Simulation summary

Crystal, Space group, Case, Theory, Remark, Result
In-Zn-O in the amorphous phase (In:Zn at. ratio 5:1), -, "In atom (bonded to 5 O and 1 H; to 5 O without the defect; 2.24 Å from the defect) at an O vacancy holding one H (charge +1; as H on metal; the missing O was bonded to 3 In; nearest metals In at 2.0 Å, In at 2.0 Å, In at 2.2 Å, Zn at 3.3 Å and In at 3.6 Å)", HSE06 on r2SCAN geometries, "such values missed their lab check, which had only other elements; a learned potential made the glass", ¹¹⁵In quadrupolar coupling constant C_Q 396 MHz
ordered In0.25Al0.75As, #215, "substitutional Ru on the Al site, alloy with an ordered atomic arrangement", DD-RSH-CAM, -, "nearest-neighbour distance d_NN of Ru (neighbour: As), charge -2 2.48 Å; off-center displacement of Ru (charge state -2) 0.01 Å"
"NH4⁺-aided hydrolytic cleavage of Si-O in Si(OSiH3)3-OH in water, Si(OSiH3)3-OH being a cluster model of SiO2", -, "3 added explicit waters, c(etchant) = 1 mol/L, along the associative path", ωB97M-V/C-PCM//B3LYP-D4, this method missed its lab check; the change with temperature is unreliable, "log₁₀(k_TST/s⁻¹) per bond (80 °C, [etchant] = 1 M) -4.4"
monoclinic hafnium dioxide, #14, "S–N complex (S_O–N_O), charge +1, at a 3-fold site of O, C1 symmetry, atom: the defect's N, with 1 S, 3 Hf and 1 O as neighbours", r2SCAN, -, Einstein wavenumber ν̃_E in the stiffest direction with the remaining atoms held fixed 783 cm-1; middle principal Einstein frequency of the atom with the rest of the lattice held fixed 592 cm-1; single-atom vibrational frequency in the softest direction with all other atoms frozen 451 cm-1
a regular Si-N bond near the interface of nitrided SiO2 on the polar faces of 4H-SiC, -, "1.2 Å into the 4H-SiC from interface 2, the C face, (000-1), of 4H-SiC against nitrided SiO2, total charge 0, reaction: among the atoms of Si-N + H2O, a step that breaks O-H and forms N-H and Si-O", r2SCAN+rVV10, one path at one site in one model; not checked against measurements, reaction energy (negative = exothermic) 0.15 eV
"SiH3SiH2SiH2* on CsCl-structured RuSi(110), Ru/Si-terminated, precovered with 7.2 Cl nm⁻²", -, slab area 0.97 × 10⁻¹⁴ cm² per cell, rev-vdW-DF2, "the surface itself rearranges; the layer rearranges into a higher form than its reference, and a lower one may exist", "Bader net charge Q_ads 0.48 e; work function change upon adsorption, ΔΦ -0.48 eV; highest-frequency harmonic mode of the adsorbate 2149 cm-1"
Ga-Zn-O in the amorphous phase (Ga:Zn at. ratio 1:5), -, "Zn atom (bonded to 4 O; 3.60 Å from the defect) at interstitial H (charge -1; as a hydroxyl; nearest metals Zn at 2.2 Å, Zn at 2.3 Å, Zn at 2.3 Å, Zn at 2.4 Å and Zn at 2.5 Å)", HSE06 on r2SCAN geometries, "such values missed their lab check; a learned potential made the glass; it may ionize in a larger cell; metals trap two of the electrons, and in HSE06 such forms are almost never as stable as charge +1", zinc-67 quadrupolar coupling C_Q -24.6 MHz
aqueous [Ge(C2H4NO2)2(OH)4]²⁻, -, "octahedral, singlet, ligand bound by 2 amine N; ligand, in any protonation state: glycinate", B3LYP-D4/C-PCM with no outer waters, -, length of the O–H bond to the most positive H atom 0.967 Å; ZPE 511.0 kJ mol⁻¹; coordination number of germanium 6
a 5-layer stack of MoS2 in AbA BaB AbA BaB AbA stacking, -, "sites lettered from the bottom, anions in capitals", optB86b-vdW, not checked against measurements; this method probably binds layers somewhat too strongly, areal binding energy per interlayer interface 25.34 meV Å⁻²
tungsten mononitride, #221, substitutional Cd on the W site, r2SCAN, not checked against measurements, dissolution energy of Cd with elemental bulk Cd and W as reference states 4.25 eV
"C substituting for O, with H added, near the a-HfO2/a-InGa3Zn2O8 interface", -, 1.9 Å into the a-InGa3Zn2O8 from interface 1, HSE06, one site in one model, total spin moment in charge state -1 0.00 Bohr magnetons
gas-phase reaction MoO2(acac)2 + C6H5OH → MoO2(OC6H5)(acac) + Hacac, -, "second reactant: a molecular model of a phenolic hydroxyl; surface modeled: an oxidised carbon mask, or a resist; Hacac: acetylacetone (enol), acac: acetylacetonate", ωB97X-D3(BJ), -, "bond length r(Mo–O) (reactant 1, reacting bond) 2.00 Å; BO_Mayer(Mo–O) of the reacting bond in reactant 1 0.95; Mo partial charge in the first reactant (Hirshfeld scheme) 0.93 e; second reactant's reacting H–O bond length 0.96 Å; Mayer bond order (MBO) of the reactive H–O bond in the second reactant 0.96"
"single Re adatom on the hydroxylated (0001) surface of α-Al2O3, 15.3 bridging OH groups per square nanometre", -, before reaction with the surface, r2SCAN+rVV10, this method missed its lab check, adsorption energy relative to the isolated gas-phase atom (positive = exothermic) 0.78 eV
BiSbTe3, #10, "substitutional Pd on the Sb site, alloy with an ordered atomic arrangement", r2SCAN+rVV10 with HSE06 band edges, this method missed its lab check, highest stable charge state 0.00 e
magnesium at the coincidence-lattice interface of iridium (111) with the (0001) face of β-phase Si3N4, -, "area per solute 1.60 nm², supercell with 25:3 surface cells, rotation angle 30°, in-plane strains in Si3N4 of 3.2% and 3.2%", r2SCAN, "not checked against measurements; an idealized interface, with no sites tried inside the Si3N4; the fracture surfaces are metastable; includes a transfer of charge that parted faces wouldn't have", free-surface segregation energy of a solute from a substitutional site in bulk Ir to the Si3N4 fracture surface (negative if bound) -0.94 eV
"silicon-doped cubic SrTiO3 (space group Pm-3m), 3.7% Ti-site substitution, 6.2×10²⁰ cm⁻³", -, "periodic charge-neutral doping, pristine r2SCAN lattice constants, SOC not included", LAK on r2SCAN geometries, the same calculation in HSE06 missed its lab check, calculated doping-induced band gap change between the host-like band edges -0.027 eV